Computed values

According to r2SCAN+rVV10, C$_{12}$H$_{12}$Br$_4$O$_2$ (No. 15) has a DOS effective mass m$_d$* of the conduction band of 11 m_0, a conduction band effective density of states N$_c$ at room temperature of 8.6e+20 per cm³, an energy separation to the next conduction band of 0.00 eV, a hole effective mass of 8.7 m_0, an effective hole mass for density of states calculations of 7.3 m_0 and a 300 K effective density of valence-band states N$_V$ of 4.9e+20 per cm³.

According to r2SCAN+U+rVV10, the thallium copper manganese bromide Tl$_2$CuMnBr$_5$ (No. 36) has a DOS effective mass m$_d$* of the conduction band of 1.3 m_0, a conduction band effective density of states N$_c$ at room temperature of 3.8e+19 per cm³, an energy separation to the next conduction band of the same spin of 0.57 eV, a hole effective mass of 3.7 m_0, an effective hole mass for density of states calculations of 5.3 m_0 and a 300 K effective density of valence-band states N$_V$ of 3e+20 per cm³.

According to DFT-r2SCAN, Eu2YTaO7 (Cmcm) has a DOS effective mass m$_d$* of the conduction band of 7.2 m_0, a conduction band effective density of states N$_c$ at room temperature of 4.8e+20 per cm³, an energy separation to the next conduction band of the same spin of 0.00 eV, an absolute energy difference between the majority- and minority-spin conduction band edges of 2.98 eV, a hole effective mass of 3.9 m_0 and an effective hole mass for density of states calculations of 2.4 m_0.

At the DFT-r2SCAN level, Cu2AgSiF8 (P-1) shows a DOS effective mass m$_d$* of the conduction band of 12 m_0, a conduction band effective density of states N$_c$ at room temperature of 1e+21 per cm³, an energy separation to the next conduction band of the same spin of 0.96 eV, an absolute energy difference between the majority- and minority-spin conduction band edges of 0.98 eV, an effective hole mass for density of states calculations of 21 m_0 and a 300 K effective density of valence-band states N$_V$ of 2.3e+21 per cm³.

At the r2SCAN+rVV10 level, Fr$_2$SiS$_3$ (No. 12) shows a DOS effective mass m$_d$* of the conduction band of 2.0 m_0, a conduction band effective density of states N$_c$ at room temperature of 7.2e+19 per cm³, an energy separation to the next conduction band of 0.38 eV, a hole effective mass of 5.6 m_0, an effective hole mass for density of states calculations of 7.6 m_0 and a 300 K effective density of valence-band states N$_V$ of 5.3e+20 per cm³.

At the r2SCAN+rVV10 level, Cd$_2$SeS (No. 122) shows a DOS effective mass m$_d$* of the conduction band of 0.12 m_0, a conduction band effective density of states N$_c$ at room temperature of 1.1e+18 per cm³, an energy separation to the next conduction band of 2.23 eV, a hole effective mass of 0.82 m_0, an effective hole mass for density of states calculations of 1.5 m_0 and a 300 K effective density of valence-band states N$_V$ of 4.7e+19 per cm³.

According to DFT-r2SCAN, the lithium lead oxide Li$_6$Pb$_2$O$_7$ (No. 2) has a DOS effective mass m$_d$* of the conduction band of 0.48 m_0, a conduction band effective density of states N$_c$ at room temperature of 8.5e+18 per cm³, an energy separation to the next conduction band of 2.57 eV, a hole effective mass of 4.5 m_0, an effective hole mass for density of states calculations of 8.8 m_0 and a 300 K effective density of valence-band states N$_V$ of 6.5e+20 per cm³.

According to r2SCAN+U, the lithium indium vanadium chloride LiInVCl$_6$ (No. 163) has a DOS effective mass m$_d$* of the conduction band of 1.1 m_0, a conduction band effective density of states N$_c$ at room temperature of 2.9e+19 per cm³, an energy separation to the next conduction band of the same spin of 0.13 eV, a hole effective mass of 13 m_0, an effective hole mass for density of states calculations of 10 m_0 and a 300 K effective density of valence-band states N$_V$ of 8.3e+20 per cm³.